Task: estimate the PBE result for Cu<sub>3</sub>Ba<sub>2</sub>Cs<sub>2</sub>F<sub>12</sub> (space group C2/m, #12).
Answer: maximum local magnetic moment 0.71 μB, spontaneous magnetization 0.11 T and energy by which FM order is favored over the best competing order 4 meV per magnetic atom

Q: What does r2SCAN give for 1T-lithium vanadium disulfide?
A: The ρ<sub>calc</sub> is 3.21 g/cm3, the energy relative to competing phases is -24 meV atom⁻¹, the atomisation energy per atom is 4.41 eV atom⁻¹ and the D(E<sub>F</sub>) is 0.11 per eV per atom.